Calculated properties

Formula; Space group; Case; Functional; Remark; Result
SbSe2; C2/m, No. 12; I substituting for Se (I_Se), on the 4i (0.35, 0, 0.4) site; HSE06 hybrid DFT; further charges may be stable; "(-/+) CTL above the VBM 1.13 eV; (-/+) CTL below the CBM 0.08 eV"
Li8TaNb7O24; R3, No. 146; antisite Ta on the Nb sublattice (Ta_Nb), site 9b, x/a = 0.0, y/b = 0.5, z/c = 0.28; r2SCAN with HSE06 band edges; "further charges may be stable; Its formation energy is below zero at every Fermi level, so either the crystal takes up this defect in bulk, or a competing phase that would limit it isn't listed"; "(0/4+) CTL above the VBM 0.87 eV; (0/4+) CTL below the CBM 4.17 eV"